Q: What does rev-vdW-DF2 give for (SCl3)(ICl4) in P21/c?
A: The mean atomic volume is 27.6 Å3/atom.

Task: estimate the DFT-r2SCAN result for cesium auride (CsAu) in F-43m.
Answer: formation energy per atom -0.17 eV/atom

Q: What does DFT-r2SCAN give for the (112) surface plane of CuRh(SO4)2 in C2/m?
A: The surface energy per unit area is 0.43 J/m².

Q: What does DFT-r2SCAN give for MoAl4C3 in R-3m?
A: The formation energy per atom is -0.16 eV/atom.

Task: estimate the DFT-r2SCAN result for Hf2V3FeC2 in P4mm.
Answer: B_0 182 GPa

Task: estimate the the RPA on the volume (on r2SCAN's orbitals) result for terbium trihydride (TbH3) in Pm-3n.
Answer: V_RPA 8.60 Å3/atom

Q: What does DFT-r2SCAN give for Hf3Mn2GaN in Fd-3m?
A: The G is 101 GPa and the elastic modulus is 244 GPa.

Task: estimate the r2SCAN+U result for CoMn2WO6 in R3.
Answer: maximum on-site magnetic moment 4.17 μB, saturation magnetic polarisation J_s 0.00 T and magnetic energy difference ΔE = E_other − E_FM (lowest-energy other order) -28 meV per magnetic atom